Computed values

## Ca4As2ClI (R-3m, #166)
mBEEF results
hole mass (harmonic mean over directions): 0.743 m_e